Calculated properties

Formula  Method  Length of the newly formed Cu–H bond in the first product [Å]  Cu–H Mayer bond order in the first product (new bond)  Hirshfeld partial charge on the Cu atom of the first product [e]  Length of the newly formed Si–I bond in the second product [Å]  Si–I Mayer bond order in the second product (new bond)  Hirshfeld charge at the Si center of the second product [e]
the gas-phase ligand exchange CuI + SiH2Cl2 → CuH + SiHCl2I  ωB97X-D3(BJ)  1.49  1.02  0.20  2.40  1.21  0.30